DFT results

Q: What does r²SCAN give for Sc2Co4GaGe3 in P-4m2, No. 115?
A: The volume scaling exponent of the magnetic moment is 9.11 and the bulk modulus of elasticity is 138 GPa.

Task: estimate the HSE result for Ca3EuBi2O in I4mm.
Answer: computed Eg (direct) 1.28 eV

Q: What does r²SCAN+U give for NaYbFeO3 in C2/m, No. 12?
A: The main component Vzz of the EFG tensor at Na is 0.42 ×10²¹ V/m², the Na quadrupolar asymmetry parameter ηQ is 0.38, the Na quadrupolar coupling magnitude is 1.05 MHz, the highest pure quadrupole resonance frequency of sodium is 0.536 MHz, the main component Vzz of the EFG tensor at Fe is 9.97 ×10²¹ V/m² and the Fe quadrupolar asymmetry parameter ηQ is 0.33.

Task: estimate the r²SCAN result for HfAu3 in I4/mmm, No. 139.
Answer: dip position in the reflection spectrum 420 nm and reflectance at the dip 37 %

Task: estimate the r²SCAN+rVV10 result for Cs4Pr3DyS8 in R-3m.
Answer: dNN(Dy–S) 2.79 Å, dNN(Pr–S) 2.87 Å and dNN(Cs–S) 3.47 Å

Q: What does r²SCAN give for Li3Mg2PaSe6 in C2/m, No. 12?
A: The density-of-states mass of conduction electrons is 25 m_e, the effective density of states in the conduction band at 300 K is 3.1e+21 cm⁻³, the gap to the next-higher conduction band is 0.13 eV, the valence-band hole effective mass is 0.86 m_e, the valence-band density-of-states effective mass is 1.7 m_e and the effective density of states at the valence band edge at 300 K is 5.7e+19 cm⁻³.

Task: estimate the r²SCAN+rVV10 result for Ba6As2NTe in P21/c, No. 14.
Answer: net spin moment with SOC 0.97 μB per formula unit

Q: What does r²SCAN+U shifted to the HSE06 gap give for Na2BaMn(PO4)2 in P-3m1, No. 164?
A: The absorption threshold for vertical transitions at α = 1 μm⁻¹ is 6.53 eV, the computed energy difference ΔE (absorption onset minus band gap) is 1.11 eV, the absorption threshold for vertical transitions at α = 10 μm⁻¹ is 7.34 eV, the linear absorption coefficient (direct transitions, 589 nm) is 0.00 per μm and the η_max of an ideal 0.5 μm thick solar cell (direct transitions only) is 0.0 %.

Task: estimate the r²SCAN+rVV10 result for SrLa2PuAs4 in P2/m, No. 10.
Answer: magnetic moment 0.0 μB per atom

Q: What does r²SCAN give for Ba3Zn3In8 in Immm, No. 71?
A: The orbital-resolved DOS at EF for Ba 5d (eV⁻¹ per Ba atom) is 0.36, the orbital-resolved DOS at EF for Zn 3d (eV⁻¹ per Zn atom) is 0.006, the orbital-resolved DOS at EF for In 5s (eV⁻¹ per In atom) is 0.051 and the orbital-resolved DOS at EF for In 5p (eV⁻¹ per In atom) is 0.24.

Q: What does r²SCAN give for NdGeSi in Imma, No. 74?
A: The L* is 81, the color coordinate a* is 1, the b* is 4 and the CIELAB chroma is 4.

Task: estimate the r²SCAN+rVV10 result for C7H16N2O4 in P21.
Answer: N 2p electron count per atom (filled states) 3.7 and VBM-referenced center of mass of the occupied N 2p partial DOS -6.06 eV

Task: estimate the r²SCAN result for Sr2NpVO6 in P21/c, No. 14.
Answer: density-of-states mass of conduction electrons 4.4 m_e, effective density of states in the conduction band at 300 K 2.3e+20 cm⁻³, ΔE to next CB (same spin) 0.00 eV, energy of the opposite-spin conduction band minimum above the CBM 0.69 eV, valence-band hole effective mass 1.4 m_e and valence-band density-of-states effective mass 1.7 m_e

Task: estimate the r²SCAN result for Y5Pt2Ge5 in C2/m, No. 12.
Answer: ε′(633 nm) 0.91 and ε2 at 633 nm 16

Q: What does r²SCAN+U shifted to the HSE06 gap give for ZnCoP2O7 in P-1, No. 2?
A: The absorption threshold for vertical transitions at α = 1 μm⁻¹ is 5.47 eV, the computed energy difference ΔE (absorption onset minus band gap) is 0.58 eV, the absorption threshold for vertical transitions at α = 10 μm⁻¹ is 7.05 eV, the linear absorption coefficient (direct transitions, 589 nm) is 0.00 per μm and the η_max of an ideal 0.5 μm thick solar cell (direct transitions only) is 0.0 %.

Task: estimate the r²SCAN result for CaIr2GeSi in I4mm, No. 107.
Answer: bulk resistivity times mean free path along the axis where the product is largest 21.3 ×10⁻¹⁶ Ω m²